Calculated properties

Compound  Symmetry  System  Functional  Remark  Result  experimental value
orthorhombic ordered Hg0.25Cd0.75O  Pmmm  uniaxial [010] strain of +1.5%  DFT (r2SCAN)  -  cell length a 3.343 Å; lattice parameter b 4.792 Å; lattice constant c 6.701 Å; mass density 9.310 g/cc; nearest-neighbor distance averaged over all atoms 2.348 Å; minimum first-shell distance around Hg 2.396 Å  -
orthorhombic SnGe8Pb3  Pmm2  under 1 GPa pressure  DFT (PBEsol)  -  cell length a 4.176 Å; lattice parameter b 4.271 Å; lattice constant c 18.49 Å; mass density 6.652 g/cc; nearest-neighbor distance averaged over all atoms 2.562 Å; minimum first-shell distance around Ge 2.491 Å  -
orthorhombic Mg5Ag3  Cmmm  -  DFT (r2SCAN)  doubtful: the k-mesh, or the interpolation on it, may be too coarse  cell length a 6.830 Å; lattice parameter b 9.449 Å; lattice constant c 4.671 Å  -
HfTiO4  Pmc21  -  DFT (r2SCAN)  -  cell length a 3.860 Å; lattice parameter b 9.329 Å; lattice constant c 6.132 Å; mass density 4.367 g/cc; nearest-neighbor distance averaged over all atoms 1.894 Å  HfTiO4 (Pbcn): density 7.21 g/cm³
trigonal Bi4Sb2S3  P-3m1  +1.5% (0001) biaxial strain  HSE06+D3  -  cell length a 4.271 Å; lattice constant c 16.47 Å; mass density 7.500 g/cc; nearest-neighbor distance averaged over all atoms 2.897 Å; minimum first-shell distance around S 2.752 Å; distance from S to its farthest first-shell neighbor 3.018 Å  -
AlB3N4  P-4m2  +2.4% biaxial strain in the (001) plane  DFT (r2SCAN)  -  cell length a 2.735 Å; lattice constant c 7.668 Å; mass density 3.343 g/cc; nearest-neighbor distance averaged over all atoms 1.647 Å; minimum first-shell distance around Al 1.824 Å; distance from Al to its farthest first-shell neighbor 1.824 Å  -
AlSb  -  uniaxial [111] strain of -3%  DFT (r2SCAN)  -  cell length a 6.150 Å; mass density 4.252 g/cc; nearest-neighbor distance averaged over all atoms 2.639 Å; minimum first-shell distance around Sb 2.639 Å; distance from Sb to its farthest first-shell neighbor 2.671 Å; strain averaged over the two transverse directions 0.653 %  unstrained AlSb (cubic, F-43m): density 4.26 g/cm³ (298 K); unstrained AlSb (sphalerite, F-43m): a = 6.136 Å (298 K)
trigonal CsRb2At3  P-3m1  -0.5% (0001) biaxial strain  DFT (r2SCAN)  -  cell length a 5.414 Å; lattice constant c 13.45 Å; mass density 4.541 g/cc; nearest-neighbor distance averaged over all atoms 3.823 Å; minimum first-shell distance around Cs 3.946 Å; distance from Cs to its farthest first-shell neighbor 3.946 Å  -
rhombohedral VGaF6  R-3  +1.5% (0001) biaxial strain  hybrid DFT (HSE06)  -  cell length a 5.255 Å; lattice constant c 13.15 Å; mass density 3.718 g/cc; nearest-neighbor distance averaged over all atoms 1.898 Å; minimum first-shell distance around F 1.892 Å; distance from F to its farthest first-shell neighbor 1.940 Å  -
Sc3AlN4  C2/m  -  DFT (r2SCAN)  -  cell length a 10.31 Å; lattice parameter b 3.113 Å; lattice constant c 5.415 Å; mass density 4.223 g/cc; nearest-neighbor distance averaged over all atoms 2.166 Å; cell angle beta (conventional cell) 99.63 °  -
rhombohedral ordered CdS0.5Se0.25Te0.25  R3m  uniaxial [1-100] strain of +1.5%  DFT (r2SCAN)  -  cell length a 4.359 Å; lattice constant c 42.26 Å; mass density 5.219 g/cc; nearest-neighbor distance averaged over all atoms 2.607 Å; minimum first-shell distance around Cd 2.535 Å; distance from Cd to its farthest first-shell neighbor 2.826 Å  -
rhombohedral Co2PdSn4  R-3m  +1.5% (0001) biaxial strain  DFT (r2SCAN)  -  cell length a 4.142 Å; lattice constant c 27.01 Å; mass density 8.677 g/cc; nearest-neighbor distance averaged over all atoms 2.623 Å; minimum first-shell distance around Pd 2.657 Å; distance from Pd to its farthest first-shell neighbor 2.783 Å  -
rhombohedral Ti2WC2  R3m  -  DFT (r2SCAN)  -  cell length a 3.033 Å; lattice constant c 21.82 Å; mass density 8.698 g/cc; nearest-neighbor distance averaged over all atoms 2.114 Å  -
trigonal ordered In0.25Ga0.75Te0.75S0.25  P3m1  -  r2SCAN+D3(BJ)  -  cell length a 4.027 Å; lattice constant c 16.79 Å; mass density 5.205 g/cc; nearest-neighbor distance averaged over all atoms 2.567 Å; minimum first-shell distance around In 2.560 Å; distance from In to its farthest first-shell neighbor 2.615 Å  -
rhombohedral WPd4  R-3m  -  DFT (r2SCAN)  -  cell length a 2.773 Å; lattice constant c 33.90 Å; mass density 13.45 g/cc; nearest-neighbor distance averaged over all atoms 2.745 Å  -
ST12 Ge  -  +1.5% (001) biaxial strain  hybrid DFT (HSE06)  -  cell length a 6.027 Å; lattice constant c 7.013 Å; mass density 5.681 g/cc; nearest-neighbor distance averaged over all atoms 2.501 Å; minimum first-shell distance around Ge 2.501 Å; distance from Ge to its farthest first-shell neighbor 2.524 Å  Ge (γ, tP12, P43212): density 5880 kg/m³ (metastable, decompressed from high pressure); unstrained Ge (st12, P43212): a = 5.93, c = 6.98 Å
TiIrRh2  P4/mmm  -  DFT (r2SCAN)  -  cell length a 3.823 Å; lattice constant c 3.846 Å; mass density 13.17 g/cc; nearest-neighbor distance averaged over all atoms 2.703 Å; average distance from Rh to its 12 nearest neighbors 2.709 Å  -
In3AlAs4  R3m  -  hybrid DFT (HSE06)  -  cell length a 4.242 Å; lattice constant c 41.62 Å; mass density 5.154 g/cc; nearest-neighbor distance averaged over all atoms 2.569 Å  -
tetragonal BaMoO4  -  -  DFT (r2SCAN)  -  cell length a 5.616 Å; lattice constant c 12.76 Å; mass density 4.908 g/cc; nearest-neighbor distance averaged over all atoms 1.935 Å; minimum first-shell distance around Ba 2.750 Å; distance from Ba to its farthest first-shell neighbor 2.788 Å  a = 5.56, c = 12.76 Å (scheelite), density 4.975 g/cm³ (298 K)
monoclinic AsP5  Cm  -  r2SCAN+D3(BJ)  -  cell length a 10.68 Å; lattice parameter b 3.339 Å; lattice constant c 8.051 Å; mass density 3.123 g/cc; nearest-neighbor distance averaged over all atoms 2.245 Å; cell angle beta (conventional cell) 121.6 °  -
Hf2TaNbGe2  Immm  -  DFT (r2SCAN)  -  cell length a 3.828 Å; lattice parameter b 3.875 Å; lattice constant c 14.75 Å; mass density 11.78 g/cc; nearest-neighbor distance averaged over all atoms 2.750 Å; minimum first-shell distance around Ta 2.724 Å  -
tetragonal B2NAs  P-4m2  -  DFT (r2SCAN)  -  cell length a 2.991 Å; lattice constant c 4.279 Å; mass density 4.795 g/cc; nearest-neighbor distance averaged over all atoms 1.783 Å; minimum first-shell distance around B 1.719 Å; distance from B to its farthest first-shell neighbor 1.719 Å  -
InAl3N4  Amm2  +1.5% biaxial strain in the (001) plane  DFT (r2SCAN)  -  cell length a 3.240 Å; lattice parameter b 6.517 Å; lattice constant c 8.918 Å; mass density 4.441 g/cc; nearest-neighbor distance averaged over all atoms 1.925 Å; minimum first-shell distance around N 1.861 Å  -
tetragonal GaAl2BN4  I-42m  -2% (001) biaxial strain  DFT (r2SCAN)  -  cell length a 4.160 Å; lattice constant c 8.459 Å; mass density 4.322 g/cc; nearest-neighbor distance averaged over all atoms 1.714 Å; minimum first-shell distance around N 1.608 Å; distance from N to its farthest first-shell neighbor 1.608 Å  -